First-principles data

tetragonal BaHf2O6Sr (P4/mmm, tetragonal) (P4/mmm ordered phase, 67% dissimilar pairs) was studied in rev-vdW-DF2 (remark: doubtful: it includes the strain energy of another functional's geometry), where its configurational energy relative to the ordered P4/mmm structure containing 33% unlike pairs equals 2.357 meV/atom.